When the gas-phase reaction Al(CH3CH(CH2)CH3)2(hfac) → Al(CH3CH(CH2)CH3)(hfac)(CH3) + CH3CHCH2 (hfac: hexafluoroacetylacetonate) is calculated with r²SCAN+rVV10//PBE0-D3(BJ) (remark: the same calculation in ωB97M-V missed its lab check on main-group barriers), the activation enthalpy at 298 K (one step) is 203.5 kJ mol⁻¹. We ran r²SCAN-D4//ωB97X-D3(BJ) on the gas-phase reaction Hf(MeCp)2(CH3)2 + Si(NH2)4 → Hf(MeCp)2(CH3)(NH2) + Si(CH3)(NH2)3 (second reactant: a molecular model of an amino group; surface modeled: silicon nitride) (remark: not checked against measurements; another of the model's groups binds in the highest saddle, which may lie too low; part of the path wasn't followed, so the barrier may be higher) and found that its enthalpy of activation at 298 K (singlet pathway, from separated reactants) is 94.9 kJ mol⁻¹. We ran PBE0-D3(BJ)//ωB97X-D3(BJ) on the gas-phase ligand exchange Pt(acac)2 + BH3 → PtH(acac) + BH2OC(CH3)(CHC(CH3)(O)) (acac: acetylacetonate) (remark: not checked against measurements) and found that its enthalpy of activation at 298 K (singlet pathway, from separated reactants) is 21.8 kJ mol⁻¹. We ran r²SCAN-D4//PBE0-D3(BJ) on the gas-phase reaction GaH2(OMe) → GaH + MeOH (remark: not checked against measurements) and found that its enthalpy of activation at 298 K (one step) is 216.8 kJ mol⁻¹. We ran CCSD(T)//PBE0-D3(BJ) on the gas-phase reaction SiH3(SH) → SiH2 + H2S (remark: not checked against measurements; the saddle lies below the separated products) and found that its enthalpy of activation at 298 K (one step) is 263.9 kJ mol⁻¹. When the gas-phase reaction Si3H8 → Si2H6 + SiH2 is calculated with rev-vdW-DF2//ωB97M-V (remark: the same calculation in ωB97M-V missed its lab check on main-group barriers; the saddle lies below the separated products), the activation enthalpy at 298 K (one step) is 155.9 kJ mol⁻¹. When the protonolysis reaction HfI4(g) + HCl(g) → HfClI3(g) + HI(g) is calculated with CCSD(T)//ωB97X-D3(BJ) (remark: the same calculation in ωB97M-V missed its lab check on activation energies; its basis overbinds saddles with such heavy atoms, so the barrier is probably too low), the enthalpy of activation at 298 K (singlet pathway, from separated reactants) is 26.9 kJ mol⁻¹. We ran PBE0-D3(BJ)//ωB97X-D3(BJ) on the gas-phase abstraction Hf(N(CH3)2)4 + H → Hf(CH3NCH2)(N(CH3)2)3 + H2 (remark: the same calculation in ωB97M-V missed its lab check on activation energies) and found that its enthalpy of activation at 298 K (doublet pathway, from separated reactants) is -5.0 kJ mol⁻¹. When the gas-phase formation of Ti(SiH3)I3 and SiH3I from TiI4 and Si2H6 by silylation is calculated with CCSD(T)//ωB97X-D3(BJ) (remark: not checked against measurements; its basis overbinds saddles with such heavy atoms, so the barrier is probably too low), the enthalpy of activation at 298 K (singlet pathway, from separated reactants) is 157.2 kJ mol⁻¹. We ran ωB97M(2)//PBE0-D3(BJ) on the gas-phase reaction ZrCl3(NEt2) → ZrCl3(NHEt) + C2H4 (remark: not checked against measurements) and found that its enthalpy of activation at 298 K (one step) is 305.4 kJ mol⁻¹. We ran CCSD(T)//PBE0-D3(BJ) on the gas-phase reaction Si(nPr)Cl3 + H2O → SiCl3(OH) + C3H8 (remark: not checked against measurements; the barrier from the reactants' complex may be much higher) and found that its apparent enthalpy barrier of the single step at 298 K, relative to infinitely separated reactants is 196.7 kJ mol⁻¹. When the gas-phase addition of H2 to WO2Cl2 to form W(OH)2Cl2 is calculated with r²SCAN-D4//ωB97X-D3(BJ) (remark: not checked against measurements; strong spin-orbit coupling is left out), the enthalpy of activation at 298 K (singlet pathway, from separated reactants) is 231.1 kJ mol⁻¹. When the gas-phase reaction CrO2Et2 → CrO2HEt + C2H4 is calculated with CCSD(T)//ωB97M-V (remark: not checked against measurements), the enthalpy of activation at 298 K (one step) is 125.6 kJ mol⁻¹. We ran ωB97M(2)//PBE0-D3(BJ) on the gas-phase reaction SiMe2(NMe2)2 + HF → SiMeF(NMe2)2 + CH4 (remark: not checked against measurements; the barrier from the reactants' complex may be much higher) and found that its apparent enthalpy barrier of the single step at 298 K, relative to infinitely separated reactants is 138.0 kJ mol⁻¹. We ran CCSD(T)//PBE0-D3(BJ) on the gas-phase reaction Se(NEtMe)2 + H2O → Se(NEtMe)(OH) + HNEtMe (remark: not checked against measurements; the barrier from the reactants' complex may be much higher) and found that its apparent enthalpy barrier of the single step at 298 K, relative to infinitely separated reactants is 125.7 kJ mol⁻¹. We ran r²SCAN-D4//ωB97X-D3(BJ) on the gas-phase protolysis Ni(CH2CHCH2)2 + HCOOH → Ni(CH2CHCH2)(HCOO) + CH3CHCH2 (remark: the same calculation in ωB97M-V missed its lab check on activation energies) and found that its enthalpy of activation at 298 K (singlet pathway, from separated reactants) is -2.1 kJ mol⁻¹. When the protonolysis reaction WCl6(g) + CH3OH(g) → W(CH3O)Cl5(g) + HCl(g) is calculated with PBE0-D3(BJ)//ωB97X-D3(BJ) (ωB97X-V for some structures) (remark: the same calculation in ωB97M-V missed its lab check on activation energies; part of the path wasn't followed, so the barrier may be higher), the enthalpy of activation at 298 K (singlet pathway, from separated reactants) is 65.5 kJ mol⁻¹. When the metathesis reaction Ga(CH3)3 + BCl3 → Ga(CH3)2Cl + BCl2CH3 in the gas phase is calculated with PBE0-D3(BJ)//ωB97X-D3(BJ) (remark: not checked against measurements), the enthalpy of activation at 298 K (singlet pathway, from separated reactants) is 16.0 kJ mol⁻¹. We ran r²SCAN-D4//PBE0-D3(BJ) on the gas-phase reaction Zr(OMe)3(OEt) → Zr(OH)(OMe)3 + C2H4 (remark: not checked against measurements) and found that its enthalpy of activation at 298 K (one step) is 256.9 kJ mol⁻¹. When the gas-phase abstraction Ru(EtCp)2 + CH3 → Ru(cyclo[C(CH2CH2)CHCHCHCH])(EtCp) + CH4 is calculated with r²SCAN-D4//ωB97X-D3(BJ) (remark: the same calculation in ωB97M-V missed its lab check on activation energies), the enthalpy of activation at 298 K (doublet pathway, from separated reactants) is 40.4 kJ mol⁻¹. When the gas-phase reaction SbH2(NEt2) → SbH3 + EtN=CHMe is calculated with CCSD(T)//PBE0-D3(BJ) (remark: not checked against measurements), the enthalpy of activation at 298 K (one step) is 262.7 kJ mol⁻¹. We ran ωB97M-V//PBE0-D3(BJ) on the gas-phase reaction Ir(allyl)(CO)2 + NH3 → Ir(NH2)(CO)2 + propene (remark: not checked against measurements; the saddle lies below the separated products; the barrier from the reactants' complex may be much higher) and found that its apparent enthalpy barrier of the single step at 298 K, relative to infinitely separated reactants is 68.9 kJ mol⁻¹, its Gibbs free energy of activation at 298 K and 1 bar (one step, relative to separated reactants) is 113 kJ mol⁻¹, its Gibbs free energy of activation at 500 K and 1 bar (one step, relative to separated reactants) is 145 kJ mol⁻¹ and its Gibbs free energy of activation at 700 K and 1 bar (one step, relative to separated reactants) is 175 kJ mol⁻¹. We ran ωB97M-V//PBE0-D3(BJ) on the gas-phase reaction SnCl3(OEt) → SnCl3(OH) + C2H4 (remark: not checked against measurements) and found that its enthalpy of activation at 298 K (one step) is 244.1 kJ mol⁻¹, its GTS − G_reactants at 298 K and 1 bar, single step is 238 kJ mol⁻¹, its GTS − G_reactants at 500 K and 1 bar, single step is 234 kJ mol⁻¹ and its GTS − G_reactants at 700 K and 1 bar, single step is 230 kJ mol⁻¹. When the gas-phase reaction SnCl2 + H2O → SnCl(OH) + HCl is calculated with PBE0-D3(BJ)//ωB97M-V (remark: not checked against measurements; the saddle lies below the separated products; the barrier from the reactants' complex may be much higher), the apparent enthalpy barrier of the single step at 298 K, relative to infinitely separated reactants is 23.8 kJ mol⁻¹.